Calculated properties

When Y₂Cu₂In (space group #127) (r2SCAN lattice parameters and atomic positions) is calculated with r²SCAN + Boltzmann transport with a constant relaxation time (remark: this method missed its lab check on Hall coefficients for a constant mean free path), the ordinary RH at 295 K (H ∥ a, low-field limit, negative if electron-like) is 1.13 ×10⁻¹⁰ m³/C, the low-field ordinary RH (295 K, H ∥ c) is 2.95 ×10⁻¹⁰ m³/C and the directionally averaged low-field Hall coefficient R0 at T = 295 K is 1.74 ×10⁻¹⁰ m³/C.